Simulation summary

Within DFT-r2SCAN, Rb2CuP3S9 (space group P1) is found to have a calculated bandgap of 2.3 eV. gadolinium vanadate (space group #152) was studied in DFT-HSE06, where its calculated bandgap equals 4.9 eV. Within DFT-HSE06, alpha-sodium ferrite (space group #166) is found to have a calculated bandgap of 3.4 eV. CrVO4-type aluminum phosphate was studied in PBE0, where its calculated bandgap equals 8.1 eV. Measurements on AlPO4 (phase not stated) find an optical gap of 8.1 eV. La3 Ni3 Y4 (space group #186) was studied in DFT-PBEsol, where its calculated bandgap equals 0.0 eV. Within DFT-PBE, Er4Pt7Al6 (space group Im-3m) (remark: 4f levels left out) is found to have a calculated bandgap of 0.0 eV. Within DFT-r2SCAN, Fe2O(AsO4) (space group I41/amd) is found to have a calculated bandgap of 0.3 eV. Within r²SCAN0, Be1 F6 Th1 (space group #225) is found to have a calculated bandgap of 10.3 eV. Within r²SCAN+U, Fe2InO4 (space group P1) is found to have a calculated bandgap of 0.6 eV. Within r²SCAN+rVV10, In1 Li1 Mg2 S4 (space group #82) is found to have a calculated bandgap of 3.1 eV. Within DD-r²SCANH with spin-orbit coupling, TlAuTe3 (space group C2/c) is found to have a calculated bandgap of 0.8 eV. Within DFT-r2SCAN, Ag1 F4 Mn1 (space group #14) is found to have a calculated bandgap of 1.3 eV. Ra3Dy4O9 (space group P3) was studied in DFT-r2SCAN (remark: 4f levels left out), where its calculated bandgap equals 3.6 eV. P1 Rh1 Se1 (space group #198) was studied in DD-r²SCANH with spin-orbit coupling, where its calculated bandgap equals 1.6 eV. Within DFT-HSE06, orthorhombic silicon diselenide is found to have a calculated bandgap of 2.6 eV. As measured, SiSe2 (phase not stated) has a band gap of 2.4 eV. Within DFT-HSE06, LuAsO4 (space group I41/a) is found to have a calculated bandgap of 5.9 eV. Within r²SCAN+U, Ba2 Co2 O5 (space group #46) is found to have a calculated bandgap of 0.0 eV. KClO4 (space group I41/a) was studied in PBE0, where its calculated bandgap equals 8.5 eV. Experimentally, KClO4 (Pnma) has a band gap of 6.0 eV (approximate value). Within r²SCAN+rVV10, Mg1 Na2 Se2 (space group #60) is found to have a calculated bandgap of 2.9 eV. Within r²SCAN+U, Co(ClO2)(ClO4)Cl (space group P21/m) is found to have a calculated bandgap of 1.3 eV. Within DFT-r2SCAN, Ni1 Os3 Si4 (space group #146) is found to have a calculated bandgap of 0.0 eV. Within DFT-HSE06, BiPoF (space group R3m) is found to have a calculated bandgap of 1.3 eV. Within r²SCAN+U, strontium nickel niobate (space group #164) is found to have a calculated bandgap of 3.1 eV. barium metatantalate (space group #162) was studied in DFT-HSE06, where its calculated bandgap equals 6.0 eV. In experiments on BaTa2O6 (orthorhombic), the band gap is 4.1 eV.